[SOGGA] monoclinic Tl2RuCl2Br4 (space group C2/m, No. 12), (010) in-plane biaxial strain of -1.5%: volume = 26.0 Å³ per atom
[GGA-PBEsol] cubic NaScRuH6 (space group F-43m, No. 216), with the lattice vectors of NaLaRuH6 (remark: doubtful): hole mass (harmonic mean over directions) = 8.116 m_e
[r²SCAN] TaNbAu8 (space group P4/m): formation energy = -0.01 eV per atom
[DFT-LDA] tetragonal MnGa2 (space group I4/mmm, No. 139): density of states within about 0.2 eV of the Fermi level = 0.553 states/eV per atom, mean Fermi velocity = 2.730 10⁵ m/s, spin polarisation near the Fermi level = -60.65 %, largest spin moment on one atom = 0.923 μB